Simulation summary

DFT (LDA) run on AuCu2Zn, film, in (110) orientation,, approximately 9 Å in thickness, {101}-oriented in the parent tetragonal frame, mercury in place of the outermost gold (remark: doubtful) finished: density of states within about 0.2 eV of the Fermi level = 0.302 states/eV per atom
rSCAN run on ordered Ga0.2Al0.8N (space group I-4, tetragonal), (100) surface plane, 13.9 Å thin film finished: electron affinity = 4.80 eV
DFT (LDA) run on ScAlCl6 (space group R3), neutral Cl vacancy (site 2 of 2), 32-atom cell finished: net spin moment of the cell = 0.999 μB, largest spin moment on one atom = 0.298 μB
DFT-r2SCAN run on La2Au3GaAl4 (space group C222, orthorhombic), Ba on the La site, 1 in every 6 substituted finished: substitution energy = 1.21 eV